Computed values

formula; case; method; remark; Fermi-level-independent charge state within the band gap of Si [e]
Si dangling bond (backed by two O and one Si) with added CH3 near the interface of SiO2 on Si(001) (model 2); 0.9 Å into the amorphous SiO2 from interface 1; HSE; "one site in one model; shallow levels aren't counted; a lower structure may be missing; its depth differs with its charge"; 0.00
Si on Hf's site near the interface of HfO2 on Si(001); 3.1 Å into the amorphous HfO2 from interface 1, the upper (001) face of Si against HfO2, at a site bonded to 6 O; TASK; "one site in one model; shallow levels aren't counted"; 0.00